Computed values

Q: What does PBE0-D3(BJ)/SMD//B3LYP-D4 give for the wet step in which aqueous OH⁻ breaks the Sn-O bond of Sn(OH)3-OSn(OH)2CH3 (tin-oxo resist cluster model) (hydrolytic pathway, 1 M etchant, 3 added explicit waters) (remark: this method missed its lab check; the change with temperature is unreliable; the metal has fewer neighbors than in many solids, so may react far more easily than its film; the metal may hold too few waters; ωB97M-V's barriers on metals are below measured ones; forms with a further bridge, which can be much lower, were left out)?
A: The common logarithm of the transition-state theory (TST) rate per bond per second in 1 molar etchant at 80 °C is 7.8.

Task: estimate the r²SCAN on PBEsol geometries result for Ti randomly substituted for Ta in tantalum [Im-3m] (c = 25.0/100 per lattice site).
Answer: g(EF), electronic density of states per atom at the Fermi level 1.5 states/(eV atom)

Task: estimate the DD-r²SCAN result for platinum substituting for titanium (Pt_Ti) in tetragonal STO [I4/mcm] (total magnetization (μB): 1 for q = +1, 0 for q = 0) (remark: depends on the cell's size; may include a distortion of the host itself; such values missed their lab check).
Answer: emission linewidth at 0 K for electron capture by the +1 charge state 0.55 eV

Task: estimate the HSE06 result for lanthanum substituting for zirconium paired with tungsten substituting for hafnium (La_Zr–W_Hf) in HZO [Pc] (polar orthorhombic phase, Hf and Zr in alternate (001) planes, charge -1, spin 1, about C1 symmetry, nucleus: Hf with 7 O at 2.02 to 2.26 Å, 3.47 Å from the atom with the most spin) (remark: hardly checked against measurements for such a metal; the isotropic part lacks core polarization).
Answer: ¹⁷⁷Hf principal hyperfine coupling constant (smallest in magnitude) 5.06 MHz, ¹⁷⁷Hf principal hyperfine coupling constant (middle by magnitude) 5.38 MHz and hafnium-177 hyperfine interaction tensor eigenvalue farthest from zero 6.00 MHz

Task: estimate the r2SCAN result for an O atom (bonded to 1 Ga and 2 Zn; 3.20 Å from the defect) at interstitial H (charge +1; as a hydroxyl; nearest metals Ga at 2.6 Å, In at 2.7 Å, In at 2.8 Å, In at 2.9 Å and Zn at 3.3 Å) in amorphous phase of In-Ga-Zn-O with 5:1:6 cation stoichiometry (remark: such values missed their lab check; a learned potential made the glass).
Answer: oxygen-17 quadrupolar coupling C_Q 5.13 MHz and EFG asymmetry parameter η 0.81

Q: What does PBEsol give for interstitial carbon paired with a vacancy on the ruthenium sublattice (C_i–V_Ru) in Ru2Si [Pnma] (V_Ru on 4c, nearest neighbor of the site Si at 2.45 Å) (remark: not checked against measurements)?
A: The formation energy above that of the most favorable C site, at the Ru-rich extreme where the formation energy of a native defect falls to zero is 1.58 eV, the formation energy above that of the most favorable C site, at the Si-rich extreme where the formation energy of a native defect falls to zero is 0.90 eV and the defect formation energy relative to the lowest-energy C site, with chemical potentials halfway between their extremes is 1.24 eV.

Task: estimate the optB88-vdW//rev-vdW-DF2 result for PH2(ads) on Rh(100) (remark: the same calculation in rev-vdW-DF2 missed its lab check).
Answer: ΔE_form (ref. PH3(g) and H2(g)) -2.09 eV

Q: What does r²SCAN ΔSCF on r²SCAN+rVV10 geometries give for a C atom (in C6H18N3Sn; bonded to 3 H and N; one of 6 alike) of the adsorbed product of the step O-H* + Sn(NMe2)4 → O-Sn(NMe2)3* + HNMe2 on OH- and H-passivated Si(100)-2×1 (one of each per dimer, OH lining one side of the row and H the other) (adsorbed at a surface density of 0.85 × 10¹⁴ per cm²) (remark: its lab check passed, but had no case like this; the surface is metastable, as it has a lower form; the product may have lower forms)?
A: The binding energy Eb of the carbon 1s level with respect to the vacuum level of the surface without adsorbates (calibrated to one measured line) is 290.64 eV.

Q: What does r2SCAN give for magnesium substituting for indium paired with molybdenum substituting for indium (Mg_In–Mo_In) in bixbyite indium(III) oxide [Ia-3] (ground-state configuration in each charge state) (remark: not checked against measurements)?
A: The lowest principal elastic dipole moment at charge +2 and EF = Ev (positive sign: defect expands the lattice) is -6.9 eV, the elastic dipole P_mid (intermediate eigenvalue, positive for outward expansion of the crystal), charge +2, EF = VBM is -6.4 eV and the largest eigenvalue of the defect force-dipole tensor at charge +2, with the Fermi level at the valence band edge (positive when the defect expands the lattice) is -5.7 eV.

Q: What does LAK on r²SCAN geometries give for an O atom (bonded to 4 In; 2.43 Å from the defect) at an O vacancy (charge +2; the missing O was bonded to 2 In and 2 Zn; nearest metals Zn at 2.4 Å, In at 2.6 Å, Zn at 2.6 Å, In at 2.7 Å and In at 3.3 Å) in amorphous phase of In-Ga-Zn-O with 5:1:3 cation stoichiometry (remark: such values missed their lab check; a learned potential made the glass; includes a lasting rearrangement of the glass)?
A: The oxygen-17 quadrupolar coupling C_Q is -2.91 MHz.

Task: estimate the PBEsol ΔSCF on r²SCAN+rVV10 geometries result for a C atom (bonded to N and 5 Ta of the surface) of reacted CF (split into C (on N and Ta) and F (on Ta)) on clean cubic TaN(100) in a distorted geometry (adsorbed at a surface density of 0.65 × 10¹⁴ per cm²) (remark: its lab check passed, but had no case like this; the thin slab distorts; the surface is metastable, as it has a lower form; the slab is probably too thin, so it may be 0.4 eV off; other products may be lower).
Answer: EB(C 1s) (EF = 0, calibrated to one experimental line) 284.40 eV

Q: What does harmonic transition-state theory on optB88-vdW//rev-vdW-DF2 give for the reaction Ni(acac)2* → Ni(acac)* + acac* on Ni/Si-terminated NiSi(010) (axes b < a < c) (acac: acetylacetonate) (remark: the same calculation in rev-vdW-DF2 missed its lab check on barriers; the surface itself rearranges; the barrier may be far too high, as the path may not begin at the reactant's lowest pose)?
A: The log10 k_fwd (s⁻¹) at 200 °C is 8.9, the log10 k_fwd (s⁻¹) at 300 °C is 9.9, the log10 k_fwd (s⁻¹) at 400 °C is 10.5, the log10 of the reverse reaction rate per site in s⁻¹ at unit coverages and 300 °C is 1.5 and the log10 of the fraction of gas-phase collisions with the surface that lead to reaction at 300 °C is 0.0.

Q: What does PBE0-D4//rev-vdW-DF2 give for solid Fe(C11H16N)2 (molecular crystal, space group P21212, 2 formula units per primitive cell) (remark: the same calculation in rev-vdW-DF2 missed its lab check on differences between like compounds)?
A: The static sublimation energy without vibrational contributions is 110.6 kJ/mol, the latent heat of sublimation at 298 K is 107.2 kJ/mol and the D4 dispersion correction to the static sublimation energy is 130.5 kJ/mol.

Task: estimate the HSE06 result for aluminum substituting for silicon paired with interstitial sodium (Al_Si–Na_i) in quartz (silica) [P3_221] (charge -1, spin 1/2, about C1 symmetry, nucleus: O with 2 Si at 1.59 to 1.78 Å and 1 Na at 2.39 Å, 1.78 Å from the atom with the most spin) (remark: this charge is never the stable one).
Answer: isotropic hyperfine interaction with the oxygen-17 nucleus -130 MHz, ¹⁷O dipolar hyperfine coupling T (A∥ = a_iso + 2T) -17.8 MHz, nuclear quadrupole coupling constant of ¹⁷O -3.97 MHz, EFG asymmetry parameter η 0.78, local spin population from Voronoi analysis 0.133 electrons and site-projected net spin of s character (PAW sphere) 0.014 electrons

Q: What does HSE06 on r²SCAN geometries give for an O atom (bonded to 4 In at 2.17 to 2.22 Å) in amorphous InGaO_x (In/Ga = 2/1) (sample 5, generated by quenching, no defect introduced) (remark: such values missed their lab check; a learned potential made the glass; the sign means little, as η is near 1)?
A: The oxygen-17 quadrupolar coupling C_Q is -1.15 MHz.

Q: What does ωB97M-V with measured sublimation enthalpies and rev-vdW-DF2's formation energy of the solid give for the reaction Ni(iPr-dad)2(g) + 2 SiH3CH3(g) → NiSi2(s) + 2 iPr-dad(g) + C2H2(g) + 5 H2(g) (iPr-dad: 1,4-diisopropyl-1,4-diazabutadiene) (remark: this method missed its lab check)?
A: The reaction enthalpy at 298 K is 2.53 eV.

Q: What does HSE06 on r²SCAN geometries give for an O atom (bonded to 1 In, 2 Ga and 1 Zn; to 2 Ga and 1 Zn without the defect; 2.49 Å from the defect) at interstitial H (charge -1; as H on metal; nearest metals In at 1.7 Å, Ga at 1.8 Å, Ga at 2.5 Å, Zn at 3.1 Å and Ga at 3.4 Å) in amorphous phase of In-Ga-Zn-O with 1:2:1 cation stoichiometry (remark: such values missed their lab check; a learned potential made the glass; usually not the lowest form at this charge; includes a lasting rearrangement of the glass)?
A: The oxygen-17 quadrupolar coupling C_Q is -4.78 MHz.

Task: estimate the HSE06 on r²SCAN geometries result for an H atom (neighbours Zn at 1.61 Å (which has 3 O), Zn at 1.86 Å (4 O); nearest O at 2.46 and 2.51 Å) at an O vacancy holding one H (charge -1; as H on metal; the missing O was bonded to 2 In and 2 Zn; nearest metals In at 1.4 Å, In at 2.3 Å, Zn at 2.4 Å, Zn at 3.1 Å and Zn at 3.1 Å) in amorphous phase of In-Ga-Zn-O with 2:1:3 cation stoichiometry (remark: such values missed their lab check, which had only other elements; a learned potential made the glass; it may ionize in a larger cell; metals trap two of the electrons, and in HSE06 such forms are almost never as stable as charge +1).
Answer: ²H quadrupole coupling constant C_Q 0.049 MHz and EFG asymmetry parameter η 0.67

Q: What does rev-vdW-DF2//r²SCAN+rVV10 give for the removal of one surface atom as CH4(g) on diamond(111), with one H on each top C atom, after adsorbing 13.7 H per nm² (cell area 0.88 nm²) (remark: not checked against measurements; a rebuilt layer, which a real surface needn't reach; an upper bound)?
A: The energy cost of removal at the easiest site found, with any ligands abstracted from the surface is 3.78 eV.

Q: What does HSE06 on r²SCAN geometries give for an O atom (bonded to 1 In and 2 Zn at 1.89 to 2.09 Å) in amorphous phase of In-Ga-Zn-O with 1:1:4 cation stoichiometry (sample 5, generated by quenching, no defect introduced) (remark: such values missed their lab check; a learned potential made the glass)?
A: The oxygen-17 quadrupolar coupling C_Q is 2.27 MHz.

Task: estimate the PBEsol on r²SCAN geometries result for one Ir interstitial in phosphorus-doped silica glass with one P per eight Si (defect charge -1, EF at mid-gap, mean over cells (lowest-energy site in each)) (remark: not checked against measurements; the glass is a bond-switching model).
Answer: solution energy relative to bulk Ir 5.49 eV and incorporation energy relative to an isolated Ir atom -2.88 eV

Q: What does r2SCAN give for cleavage along a (100) plane doped with C at N sites in titanium nitride [Fm-3m] (2.79 C/nm² (1 per 4 in-plane primitive cells), charge-neutral cell, cleaved between planes 2.12 Å apart, Ti and N in the outermost layer of both faces)?
A: The cohesive stress at a rigid separation of 2.2 Å is 2.62 GPa.

Task: estimate the HISS result for oxygen substituting for antimony (O_Sb) in zinc-blende gallium antimonide (total magnetization (μB): 1 for q = 0, 0 for q = -1, metastable minimum for q = -1) (remark: one charge is never the lowest (negative U); such barriers missed their lab check, and real ones can be far lower).
Answer: classical electron capture barrier at charge 0 from the configuration coordinate diagram 0.02 eV, Marcus barrier for electron capture in charge state 0 0.00 eV and activation barrier for capture of a hole at charge -1, Marcus model 0.11 eV

Task: estimate the DD-PBE0 on r²SCAN geometries result for an Ti atom inserted into amorphous AlN (most stable site in each amorphous cell, cell-averaged) (remark: not checked against measurements; a learned potential made the glass; charge or spin leaves the guest in some cells).
Answer: trap level Et − Ev (+4/+3) 1.62 eV and trap level Et − Ev (+3/+2) 1.63 eV

Q: What does DD-PBE0 on HSE06 geometries give for calcium substituting for aluminum paired with magnesium substituting for aluminum (Ca_Al–Mg_Al) in 2H-aluminum nitride (charge -1, spin 1/2, about Cs symmetry, nucleus: Mg with 4 N at 2.00 to 2.08 Å, part of the defect, 2.08 Å from the atom with the most spin) (remark: the isotropic part lacks core polarization)?
A: The isotropic hyperfine constant a(²⁵Mg) is 3.17 MHz and the b(²⁵Mg) = (A∥ − a)/2 is -0.37 MHz.

Task: estimate the r²SCAN-D4/SMD//B3LYP-D4 result for the aqueous reaction of HF with HfF3-NH2 (a model cluster for the oxidised surface of hafnium nitride) that breaks the Hf–N bond (3 additional explicit water molecules, 1 M etchant, pathway in which the metal first binds the incoming group) (remark: this method missed its lab check; includes the metal's uptake of water; the metal may hold too few waters).
Answer: G_rel of the reactant complex (RC) at 25 °C, with the infinitely separated reactants set to zero -159.6 kJ/mol, ΔG‡(TS1) vs. separated reactants (Hf–F formation + H transfer, 25 °C) -113.6 kJ/mol, ΔG of the intermediate vs. separated reactants (bond intact, new ligand other than H2O on the metal, 25 °C) -193.0 kJ/mol, Gibbs energy at 25 °C of the second transition state, where the hafnium–nitrogen bond breaks, referenced to infinitely separated reactants -147.1 kJ/mol and Gibbs free energy change from the separated reactants to the product complex at 25 °C -204.3 kJ/mol

Task: estimate the r2SCAN result for interstitial oxygen (O_i) in 4H-silicon carbide (total magnetization (μB): 1 for q = +1, 0 for q = 0, metastable minimum for q = 0) (remark: other motions may carry the capture; from an extrapolated curve; such barriers missed their lab check, and real ones can be far lower).
Answer: Marcus barrier for electron capture in charge state +1 0.32 eV

Q: What does rev-vdW-DF2 on r²SCAN+rVV10 geometries give for one H atom on free-standing graphene with one divacancy (V2) (in its deepest potential well) (remark: bonds of the sheet break open)?
A: The total spin magnetic moment is 1 μ_B.

Q: What does r2SCAN give for a Ga atom (bonded to 4 O; 3.77 Å from the defect) at an O vacancy (charge +2; the missing O was bonded to 3 Ga; nearest metals Ga at 1.9 Å, Ga at 1.9 Å, Ga at 2.1 Å, Ga at 3.2 Å and Zn at 3.5 Å) in amorphous GaZnO_x (Ga/Zn = 2/1) (remark: not checked against measurements; a learned potential made the glass; includes a lasting rearrangement of the glass; without the cell's charged background, about 0.2 eV higher per unit of positive charge; with the core hole its sign may differ)?
A: The ΔEB(Ga 1s, initial state) with respect to the pristine-film Ga average is 0.52 eV and the initial-state ΔBE(Ga 1s) vs. the same atom without the defect is 0.19 eV.

Q: What does r2SCAN give for Sb on Si's site in TiSi2 [Cmcm] (the lowest of the inequivalent sites) (remark: not checked against measurements)?
A: The heat of solution of antimony (references: bulk Sb and bulk Si) is 1.65 eV.

Task: estimate the RPBE//rev-vdW-DF2 result for SiH(CH3)3* → Si(CH3)3* + H* on Ir(111) precovered with 7.8 Si/nm² (A = 1.03 nm²) (remark: the clean surface's value is doubtful).
Answer: change in transition-state energy from the clean surface, with both energies relative to the gas 0.14 eV

Task: estimate the r²SCAN+rVV10 result for a surface Co atom (bonded to 9 Co, and to C and 2 Co of the adsorbate; 0.1 Å above the adsorbate-free surface's top heavy atom) beside the adsorbed product of the step CCTBA → CO* + C11H10Co2O5* (CCTBA dissociates at its Co-C bond) on bare Co(0001) (coverage 1.19 per nm²) (remark: the product may have lower forms).
Answer: shortest Co-Co bond distance 2.40 angstrom, maximum bond distance r_max(Co–Co) 2.55 angstrom, r(Co_surf–C_ads) 2.05 angstrom, shortest bond length Co-Co (to the adsorbate) 2.47 Å and longest bond length Co-Co (to the adsorbate) 2.79 Å